[LC-ωPBE-D3(BJ)/SMD//B3LYP-D4] H3O⁺-assisted scission of the Hf–O bond of Hf(OH)3–OY(OH)2(H2O), a cluster model of doped or mixed HfO2, by HF in aqueous solution, extra explicit H2O: 3, etchant: 1 mol/L, preassociated, pathway: metal binds incoming ligand first (remark: this method missed its lab check; includes the metal's uptake of water; the metal may hold too few waters; forms with a further bridge, which can be much lower, were left out): Gibbs free energy of the reactant complex relative to the separated reactants at 25 °C = -211.5 kJ mol⁻¹, ΔG(separated reactants → product complex) at 25 °C = -211.2 kJ mol⁻¹
[ωB97M-V/SMD//B3LYP-D4] the aqueous cleavage of the Ta-O bond of TaO(OH)2-OTaO(OH)2 (a cluster model of Ta2O5) by F⁻, 1 further explicit water, etchant at 1 mol/L, a path on which the metal first binds the new group (remark: this method missed its lab check; includes the metal's uptake of water; the metal may hold too few waters; with so few waters the separated reactants lie too high, so the etchant seems too reactive; forms with a further bridge, which can be much lower, were left out): Gibbs free energy of the reactant complex relative to the separated reactants at 25 °C = -42.0 kJ mol⁻¹, free energy at 25 °C of the intermediate with the bond unbroken and a new non-aqua ligand on the metal centre, relative to the isolated reactants = -103.5 kJ mol⁻¹, Gibbs energy at 25 °C of the second transition state, where the tantalum–oxygen bond breaks, referenced to infinitely separated reactants = -56.6 kJ mol⁻¹, ΔG(separated reactants → product complex) at 25 °C = -59.0 kJ mol⁻¹
[r2SCAN-D4/SMD//B3LYP-D4] wet-etch step cleaving the Ge-H bond of Ge(SiH3)3-H (SiGe cluster model) with F⁻ and NH4⁺ in water, direct mechanism with no adduct intermediate, 3 additional explicit waters, preformed etchant complex at 1 mol/L (remark: this method missed its lab check): Gibbs free energy of the reactant complex relative to the separated reactants at 25 °C = 27.7 kJ mol⁻¹, ΔGTS relative to the free reactants at 25 °C (Ge–F formed, Ge–H broken, H transferred) = 138.4 kJ mol⁻¹, ΔG(separated reactants → product complex) at 25 °C = 63.7 kJ mol⁻¹
[ωB97M-V/SMD//B3LYP-D4] SiH(GeH3)(OH)-GeH3 + HF2⁻ + NH4⁺ reaction (aqueous, Si-Ge cleavage, SiGe cluster model), 3 additional explicit water molecules, 1 M preassociated etchant, associative pathway (remark: this method missed its lab check): Gibbs free energy of the reactant complex relative to the separated reactants at 25 °C = 22.9 kJ mol⁻¹, G(TS1) − G(separated reactants) for Si–F formation at 25 °C = 56.7 kJ mol⁻¹, ΔG for forming the first intermediate, an adduct, from the separate reactants at 25 °C = 35.1 kJ mol⁻¹, Gibbs energy at 25 °C of the second transition state, where the silicon–germanium bond breaks, referenced to infinitely separated reactants = 55.6 kJ mol⁻¹, second-intermediate free energy referenced to the free reactants (bond broken, entering group bonded to the centre, 25 °C) = 41.2 kJ mol⁻¹, ΔG‡ of TS3 (step with 3 H transfers) with respect to the separated reactants at 25 °C = 46.4 kJ mol⁻¹
[PBE0-D3(BJ)/SMD//B3LYP-D4] Si–N scission reaction between F⁻ and a water-solvated silicon nitride cluster (SiF3-N(SiH3)2), 1 explicit waters beyond the reactants, c(etchant) = 1 mol/L, associative (remark: this method missed its lab check; with so few waters the separated reactants lie too high, so the etchant seems too reactive): Gibbs free energy of the reactant complex relative to the separated reactants at 25 °C = 31.3 kJ mol⁻¹, ΔG for forming the first intermediate, an adduct, from the separate reactants at 25 °C = -70.0 kJ mol⁻¹, Gibbs free energy of TS2 (Si–O bond formation) relative to the separated reactants at 25 °C = -35.9 kJ mol⁻¹, Gibbs free energy of the second intermediate (adduct) relative to the separated reactants at 25 °C = -35.2 kJ mol⁻¹, ΔG(TS3, H transfer) vs. separated reactants at 25 °C = -0.3 kJ mol⁻¹, Gibbs free energy change for forming the third intermediate (adduct) from the isolated reactants at 25 °C = -53.7 kJ mol⁻¹
[PBE0-D3(BJ)/SMD//B3LYP-D4] the aqueous cleavage of the B-O bond of [BF3-OSiH3]⁻ (a cluster model of borosilicate glass) by water, 3 further explicit waters, in pure water, direct path with no adduct (remark: this method missed its lab check): Gibbs free energy of the reactant complex relative to the separated reactants at 25 °C = 14.1 kJ mol⁻¹, Gibbs energy of the transition state relative to the separated reactants (B-O forms and B-O breaks, 25 °C) = 161.5 kJ/mol, ΔG(separated reactants → product complex) at 25 °C = 22.0 kJ mol⁻¹
[LC-ωPBE-D3(BJ)/SMD//B3LYP-D4] aqueous cleavage of the Si-O bond of Si(OH)-O at a bridgehead of the cage Si(OSiH2O)3SiH (a cluster model of SiO2) by water (helped by H3PO4), plus 3 explicit H2O, etchant conc. 1 M, proceeding associatively (remark: this method missed its lab check): Gibbs free energy of the reactant complex relative to the separated reactants at 25 °C = 22.4 kJ mol⁻¹, ΔG at 25 °C from the separated reactants to the first transition state (Si–O bond formation with hydrogen transfer) = 80.8 kJ mol⁻¹, Gibbs free energy change for forming the intermediate adduct from the separated reactants at 25 °C = 83.2 kJ mol⁻¹, Gibbs free energy of TS2 (Si–O bond cleavage with H transfer) relative to the separated reactants at 25 °C = 83.0 kJ mol⁻¹, ΔG(separated reactants → product complex) at 25 °C = 25.5 kJ mol⁻¹
[LC-ωPBE-D3(BJ)/SMD//B3LYP-D4] aqueous cleavage of the Si-Si bond of SiH2-Si on an edge of a ten-atom silicon cage capped with H, as on a (100) face (a cluster model of silicon), by OH⁻ with N(CH3)4⁺, 3 additional explicit water molecules, 1 M preassociated etchant, associative pathway (remark: this method missed its lab check): Gibbs free energy of the reactant complex relative to the separated reactants at 25 °C = 22.0 kJ mol⁻¹, G(TS1) − G(separated reactants) for Si–O formation at 25 °C = 43.0 kJ mol⁻¹, ΔG for forming the first intermediate, an adduct, from the separate reactants at 25 °C = 26.9 kJ mol⁻¹, second-intermediate free energy referenced to the free reactants (bond broken, entering group bonded to the centre, 25 °C) = 25.1 kJ mol⁻¹, ΔG(TS3, H transfer) vs. separated reactants at 25 °C = 37.5 kJ mol⁻¹, ΔG(separated reactants → product complex) at 25 °C = -39.5 kJ mol⁻¹
[ωB97M-V/SMD//B3LYP-D4] the aqueous oxidation of the Si-Si bond of Si(SiH3)2F-SiH3 (a cluster model of silicon) by H2O2 with F⁻, 3 further explicit waters, etchant at 1 mol/L, its parts already together, multistep oxidation (remark: this method missed its lab check): Gibbs free energy of the reactant complex relative to the separated reactants at 25 °C = -2.9 kJ mol⁻¹, ΔG at 25 °C from the separated reactants to the first transition state (Si–O bond formation with hydrogen transfer) = 22.5 kJ mol⁻¹, Gibbs free energy change for forming the intermediate adduct from the separated reactants at 25 °C = 18.9 kJ mol⁻¹, Gibbs free energy of TS2 (Si–O bond formation, Si–Si and O–O bond cleavage, 2 H transfers) relative to the separated reactants at 25 °C = 47.2 kJ mol⁻¹, ΔG(separated reactants → product complex) at 25 °C = -529.3 kJ mol⁻¹
[ωB97M-V/C-PCM//B3LYP-D4] the aqueous cleavage of the Hf-O bond of Hf(OSiH3)2(OH)-OSiH3 (a cluster model of a silicate of Hf) by H2O2 (keeping its O-O bond), 3 further explicit waters, etchant at 1 mol/L, a path on which the metal first binds the new group (remark: this method missed its lab check; includes the metal's uptake of water; the metal may hold too few waters; forms with a further bridge, which can be much lower, were left out): Gibbs free energy of the reactant complex relative to the separated reactants at 25 °C = -66.3 kJ mol⁻¹, ΔG at 25 °C from the separated reactants to the first transition state (Hf–O bond formation with hydrogen transfer) = -16.9 kJ mol⁻¹, Gibbs energy change at 25 °C from the separated reactants to the first intermediate (bond uncleaved, metal bearing a new group other than water) = -63.4 kJ mol⁻¹, Gibbs free energy change from the isolated reactants to the second transition state (involving 2 H transfers) at 25 °C = -26.6 kJ mol⁻¹, G_rel of intermediate 2 after coordination of a new non-water ligand to the metal and before bond cleavage (25 °C, reference: separated reactants) = -27.5 kJ mol⁻¹, Gibbs free energy of TS3 (Hf-O bond cleavage) relative to the separated reactants at 25 °C = 2.0 kJ mol⁻¹
[ωB97M-V/SMD//B3LYP-D4] Si(OH)3-NHSiH3 + H3O⁺ acid hydrolysis reaction in water (Si–N cleavage, silicon nitride cluster model), plus 6 explicit H2O, etchant conc. 1 M, proceeding associatively (remark: this method missed its lab check): Gibbs free energy of the reactant complex relative to the separated reactants at 25 °C = 14.5 kJ mol⁻¹, G(TS1) − G(separated reactants) for Si–O formation at 25 °C = 34.4 kJ mol⁻¹, Gibbs free energy change for forming the intermediate adduct from the separated reactants at 25 °C = 14.0 kJ mol⁻¹, Gibbs free energy of TS2 (Si–N bond cleavage with H transfer) relative to the separated reactants at 25 °C = 32.2 kJ mol⁻¹, ΔG(separated reactants → product complex) at 25 °C = -39.0 kJ mol⁻¹
[ωB97M-V/C-PCM//B3LYP-D4] Si–N bond cleavage in the silicon nitride cluster model Si(NH2)2(OH)-N(SiH3)2 by two HF molecules in aqueous solution, 3 additional explicit water molecules, 1 M preassociated etchant, associative pathway (remark: this method missed its lab check): Gibbs free energy of the reactant complex relative to the separated reactants at 25 °C = -1.7 kJ mol⁻¹, ΔG at 25 °C from the separated reactants to the first transition state (Si–F bond formation with hydrogen transfer) = 16.9 kJ mol⁻¹, ΔG for forming the first intermediate, an adduct, from the separate reactants at 25 °C = -27.2 kJ mol⁻¹, Gibbs free energy change from the isolated reactants to the second transition state (involving 2 H transfers) at 25 °C = -9.8 kJ mol⁻¹, Gibbs free energy of the second intermediate (adduct) relative to the separated reactants at 25 °C = -59.7 kJ mol⁻¹, relative Gibbs energy of the third transition state (Si-F bond formation, 25 °C, separated reactants = 0) = -37.1 kJ mol⁻¹